Computed values

| formula | symmetry | functional | c44 [GPa] | Hill-averaged Poisson ratio | longitudinal wave speed c_L in a polycrystal [km s⁻¹] | polycrystalline shear wave velocity [km s⁻¹] | Debye temperature from elastic wave velocities [K] |
|---|---|---|---|---|---|---|---|
| TiAg | P4/mmm | PET-OMAD-S (machine-learned potential) | 74.26 | 0.354 | 4.637 | 2.207 | 291.9 |
| NaInHfF6 | P312 | PET-OMat-S (machine-learned potential) | 7.61 | 0.339 | 2.716 | 1.342 | 167.0 |